At the optB88-vdW//rev-vdW-DF2 level, an adlayer of Cp on Pt(111) (1.69 nm² cell) (remark: not checked against measurements; lies above a mixture of thinner and denser layers in rev-vdW-DF2) shows a mean formation energy per adsorbate at 3.5 per nm², against CH4(g) and H2(g) of 5.02 eV.

At the r²SCAN+rVV10//rev-vdW-DF2 level, an adlayer of Me-amd on Ru(10-11) (0.93 nm² cell, Me-amd: N,N'-dimethylacetamidinate) (remark: not checked against measurements; a forced packing, past saturation) shows a mean energy of formation per adspecies at a surface density of 4.3 nm⁻², relative to CH4(g), NH3(g) and H2(g) of 3.85 eV.